DFT results

| Crystal | Functional | Lattice parameter a [angstrom] | Lattice parameter c [angstrom] | ρ_calc [g/cm^3] | Average nearest-neighbor distance [angstrom] | Shortest Ga–neighbor distance in the first coordination shell [angstrom] | Maximum first-shell Ga–neighbour separation r_max [angstrom] |
|---|---|---|---|---|---|---|---|
| CuAu-ordered Ga0.5Al0.5N | DFT-r2SCAN | 3.140 | 4.425 | 4.745 | 1.906 | 1.951 | 1.951 |